Rh-site Si at the coincidence interface of RhAl(110) on O-terminated α-quartz SiO2(0001), solute at its lowest-energy site, one per 1.25 nm², with SiO2 strained 0.9% and -1.1% to fit a 10:6 surface-cell match at 0° rotation | r2SCAN (remark: an idealized interface, with no sites tried inside the SiO2; the partner has distorted) | shortest Si-Rh distance from the solute 2.45 Å | shortest Si-Al distance from the solute 2.82 Å | shortest Si-O distance from the solute 3.37 Å | Bader charge of the Si solute 0.50 e | V_Vor(Si solute) 16.0 Å^3